CaMoON2 (space group P1) | r2SCAN shifted to the HSE06 gap | refractive index in the long-wavelength limit 2.92 | optical dielectric constant 8.53 | real part of the complex refractive index at 589 nm 3.43 | static electronic birefringence 0.268 | birefringence at 589 nm 0.589 | optical absorption edge at 1 μm⁻¹ (direct transitions only) 2.08 eV
C36H44 (space group P-1) | r2SCAN+rVV10 shifted to the HSE06 gap | refractive index in the long-wavelength limit 1.90 | optical dielectric constant 3.60 | real part of the complex refractive index at 589 nm 2.04 | static electronic birefringence 0.655 | birefringence at 589 nm 0.944 | optical absorption edge at 1 μm⁻¹ (direct transitions only) 3.09 eV
AgCrO4 (space group P21/c) | r2SCAN shifted to the HSE06 gap | refractive index in the long-wavelength limit 2.69 | optical dielectric constant 7.26 | real part of the complex refractive index at 589 nm 2.78 | static electronic birefringence 0.821 | birefringence at 589 nm 0.989 | optical absorption edge at 1 μm⁻¹ (direct transitions only) 1.70 eV
PdNpCl6 (space group C2/m) | r2SCAN+rVV10 shifted to the HSE06 gap | refractive index in the long-wavelength limit 2.03 | optical dielectric constant 4.10 | real part of the complex refractive index at 589 nm 2.15 | static electronic birefringence 0.109 | birefringence at 589 nm 0.154 | optical absorption edge at 1 μm⁻¹ (direct transitions only) 2.72 eV
Rb2Li2ZrO4 (space group C2/m) | r2SCAN shifted to the HSE06 gap | refractive index in the long-wavelength limit 1.82 | optical dielectric constant 3.30 | real part of the complex refractive index at 589 nm 1.85 | static electronic birefringence 0.063 | birefringence at 589 nm 0.068 | Abbe coefficient 41
K3Tb2SbTe6 (space group C2/m) | r2SCAN+rVV10 shifted to the HSE06 gap | refractive index in the long-wavelength limit 2.79 | optical dielectric constant 7.77 | real part of the complex refractive index at 589 nm 3.31 | static electronic birefringence 0.283 | birefringence at 589 nm 0.590 | optical absorption edge at 1 μm⁻¹ (direct transitions only) 2.56 eV
SnRuSbO6 (space group P42nm) | r2SCAN shifted to the HSE06 gap | refractive index in the long-wavelength limit 2.24 | optical dielectric constant 5.03 | real part of the complex refractive index at 589 nm 2.45 | static electronic birefringence 0.225 | birefringence at 589 nm 0.381 | optical absorption edge at 1 μm⁻¹ (direct transitions only) 2.06 eV
Fr2MnBr4 (space group P21/m) | r2SCAN+U+rVV10 shifted to the HSE06 gap | refractive index in the long-wavelength limit 1.75 | optical dielectric constant 3.05 | real part of the complex refractive index at 589 nm 1.78 | static electronic birefringence 0.011 | birefringence at 589 nm 0.011 | Abbe coefficient 34
Rb5H3Cl2 (space group C2/m) | r2SCAN+rVV10 shifted to the HSE06 gap | refractive index in the long-wavelength limit 1.58 | optical dielectric constant 2.49 | real part of the complex refractive index at 589 nm 1.61 | static electronic birefringence 0.003 | birefringence at 589 nm 0.002 | Abbe coefficient 26
Cs4PbO4 (space group P21/c) | r2SCAN+rVV10 shifted to the HSE06 gap | refractive index in the long-wavelength limit 1.86 | optical dielectric constant 3.46 | real part of the complex refractive index at 589 nm 1.92 | static electronic birefringence 0.025 | birefringence at 589 nm 0.028 | Abbe coefficient 17
SrFeOSe (space group Cmc21) | r2SCAN shifted to the HSE06 gap | refractive index in the long-wavelength limit 2.17 | optical dielectric constant 4.72 | real part of the complex refractive index at 589 nm 2.29 | static electronic birefringence 0.161 | birefringence at 589 nm 0.227 | Abbe coefficient 11
Bi2Pd(SeO3)4 (space group P21/c) | r2SCAN shifted to the HSE06 gap | refractive index in the long-wavelength limit 1.99 | optical dielectric constant 3.98 | real part of the complex refractive index at 589 nm 2.04 | static electronic birefringence 0.078 | birefringence at 589 nm 0.087 | Abbe coefficient 29
MnCr3O8 (space group Cmc21) | r2SCAN+U shifted to the HSE06 gap | refractive index in the long-wavelength limit 2.68 | optical dielectric constant 7.17 | real part of the complex refractive index at 589 nm 3.36 | static electronic birefringence 0.451 | birefringence at 589 nm 1.024 | optical absorption edge at 1 μm⁻¹ (direct transitions only) 2.16 eV
Cu3(SeO3)2Cl2 (space group P-1) | r2SCAN shifted to the HSE06 gap | refractive index in the long-wavelength limit 1.96 | optical dielectric constant 3.86 | real part of the complex refractive index at 589 nm 2.04 | static electronic birefringence 0.253 | birefringence at 589 nm 0.307 | Abbe coefficient 14
FrLiMgPo2 (space group I-4m2) | r2SCAN shifted to the HSE06 gap with spin–orbit coupling | refractive index in the long-wavelength limit 2.47 | optical dielectric constant 6.09 | real part of the complex refractive index at 589 nm 2.71 | static electronic birefringence 0.021 | birefringence at 589 nm 0.058 | optical absorption edge at 1 μm⁻¹ (direct transitions only) 1.46 eV
Zn2CrF6 (space group P21/c) | r2SCAN+U shifted to the HSE06 gap | refractive index in the long-wavelength limit 1.52 | optical dielectric constant 2.31 | real part of the complex refractive index at 589 nm 1.54 | static electronic birefringence 0.032 | birefringence at 589 nm 0.035 | optical absorption edge at 1 μm⁻¹ (direct transitions only) 2.95 eV
Ag2Bi2Al2S3Cl8 (space group P-62c) | r2SCAN+rVV10 shifted to the HSE06 gap | refractive index in the long-wavelength limit 2.10 | optical dielectric constant 4.41 | real part of the complex refractive index at 589 nm 2.21 | static electronic birefringence 0.081 | birefringence at 589 nm 0.129 | Abbe coefficient 12
FrKHfO3 (space group Cmcm) | r2SCAN shifted to the HSE06 gap | refractive index in the long-wavelength limit 1.80 | optical dielectric constant 3.25 | real part of the complex refractive index at 589 nm 1.83 | static electronic birefringence 0.062 | birefringence at 589 nm 0.066 | Abbe coefficient 44
C13H13ClFNO6 (space group P21) | r2SCAN+rVV10 shifted to the HSE06 gap | refractive index in the long-wavelength limit 1.67 | optical dielectric constant 2.79 | real part of the complex refractive index at 589 nm 1.70 | static electronic birefringence 0.195 | birefringence at 589 nm 0.215 | Abbe coefficient 33
Li2PaIrO6 (space group R-3) | r2SCAN shifted to the HSE06 gap | refractive index in the long-wavelength limit 2.73 | optical dielectric constant 7.44 | real part of the complex refractive index at 589 nm 2.56 | static electronic birefringence 0.377 | birefringence at 589 nm 1.250 | optical absorption edge at 1 μm⁻¹ (direct transitions only) 1.46 eV
Li3NpSb2Se6 (space group C2/m) | r2SCAN shifted to the HSE06 gap | refractive index in the long-wavelength limit 3.11 | optical dielectric constant 9.65 | real part of the complex refractive index at 589 nm 3.63 | static electronic birefringence 0.179 | birefringence at 589 nm 0.295 | optical absorption edge at 1 μm⁻¹ (direct transitions only) 2.28 eV
Cs2AmO2Cl4 (space group C2/m) | r2SCAN+rVV10 shifted to the HSE06 gap | refractive index in the long-wavelength limit 1.78 | optical dielectric constant 3.17 | real part of the complex refractive index at 589 nm 1.84 | static electronic birefringence 0.057 | birefringence at 589 nm 0.094 | optical absorption edge at 1 μm⁻¹ (direct transitions only) 2.73 eV
Pt3P2S8 (space group P-3m1) | r2SCAN shifted to the HSE06 gap with spin–orbit coupling | refractive index in the long-wavelength limit 2.51 | optical dielectric constant 6.29 | real part of the complex refractive index at 589 nm 2.69 | static electronic birefringence 0.142 | birefringence at 589 nm 0.134 | optical absorption edge at 1 μm⁻¹ (direct transitions only) 2.95 eV
CsRbSrF4 (space group I4mm) | r2SCAN shifted to the HSE06 gap | refractive index in the long-wavelength limit 1.44 | optical dielectric constant 2.08 | real part of the complex refractive index at 589 nm 1.45 | static electronic birefringence 0.006 | birefringence at 589 nm 0.006 | Abbe coefficient 86
(SF3)(BF4) (space group Pnma) | r2SCAN+rVV10 shifted to the HSE06 gap | refractive index in the long-wavelength limit 1.45 | optical dielectric constant 2.09 | real part of the complex refractive index at 589 nm 1.45 | static electronic birefringence 0.062 | birefringence at 589 nm 0.066 | Abbe coefficient 71
CsMnZr6I14 (space group Cmce) | r2SCAN+rVV10 shifted to the HSE06 gap | refractive index in the long-wavelength limit 2.56 | optical dielectric constant 6.54 | real part of the complex refractive index at 589 nm 2.85 | static electronic birefringence 0.023 | birefringence at 589 nm 0.026 | optical absorption edge at 1 μm⁻¹ (direct transitions only) 1.72 eV
ordered Hf0.5Ti0.5O2 (space group P21212) | r2SCAN shifted to the HSE06 gap | refractive index in the long-wavelength limit 2.22 | optical dielectric constant 4.92 | real part of the complex refractive index at 589 nm 2.28 | static electronic birefringence 0.086 | birefringence at 589 nm 0.103 | Abbe coefficient 25; vs measured: Hf0.5Ti0.5O2 (orthorhombic, Pbcn): refractive index = 2.08 (film, at 550 nm, as deposited, XPS Hf:Ti 0.48:0.52)
BaBeO2 (space group P3121) | r2SCAN shifted to the HSE06 gap | refractive index in the long-wavelength limit 1.84 | optical dielectric constant 3.39 | real part of the complex refractive index at 589 nm 1.86 | static electronic birefringence 0.027 | birefringence at 589 nm 0.029 | Abbe coefficient 51
K3AuI2 (space group Immm) | r2SCAN+rVV10 shifted to the HSE06 gap | refractive index in the long-wavelength limit 1.87 | optical dielectric constant 3.50 | real part of the complex refractive index at 589 nm 1.95 | static electronic birefringence 0.005 | birefringence at 589 nm 0.014 | Abbe coefficient 14
Cs2TlAlH6 (space group Fm-3m) | r2SCAN shifted to the HSE06 gap | refractive index in the long-wavelength limit 2.26 | optical dielectric constant 5.12 | real part of the complex refractive index at 589 nm 2.53 | optical absorption edge at 1 μm⁻¹ (direct transitions only) 2.65 eV | calculated absorption onset relative to the band gap 0.90 eV | optical absorption edge at 10 μm⁻¹ (direct transitions only) 2.83 eV
BiRhCl6 (space group C2) | r2SCAN+rVV10 shifted to the HSE06 gap | refractive index in the long-wavelength limit 2.10 | optical dielectric constant 4.42 | real part of the complex refractive index at 589 nm 2.19 | static electronic birefringence 0.081 | birefringence at 589 nm 0.090 | Abbe coefficient 16
C10H20O2Si (space group P-1) | r2SCAN+rVV10 shifted to the HSE06 gap | refractive index in the long-wavelength limit 1.61 | optical dielectric constant 2.59 | real part of the complex refractive index at 589 nm 1.62 | static electronic birefringence 0.018 | birefringence at 589 nm 0.019 | Abbe coefficient 67